Crystal & Symmetry & Theory & Spectral reflectance R(λ) at 450 nm [%] & Spectral reflectance R(λ) at 550 nm [%] & Spectral reflectance R(λ) at 633 nm [%] & Spectral reflectance R(λ) at 650 nm [%] \\
\hline
tetragonal MoPd$_3$ & I4/mmm & r2SCAN & 73 & 64 & 62 & 62 \\
cubic LiNi$_2$Si & Fm$\bar{3}$m & r2SCAN & 43 & 48 & 52 & 54 \\
TiV2B6 & P6/mmm & r2SCAN & 51 & 52 & 52 & 52 \\
tetragonal CaNiRhGa$_2$ & I$\bar{4}$m2 & r2SCAN & 51 & 58 & 59 & 59 \\
rhombohedral MgZrAs$_2$ & R$\bar{3}$m & r2SCAN & 30 & 33 & 48 & 51 \\
tetragonal TiPt$_{12}$Ga$_3$ & P4/mmm & r2SCAN & 64 & 64 & 60 & 60 \\
Mg5Ag4Sn & P4/mmm & r2SCAN & 80 & 83 & 81 & 80 \\
tetragonal Y$_4$NiB$_{14}$ & P4/mnc & r2SCAN & 35 & 46 & 47 & 47 \\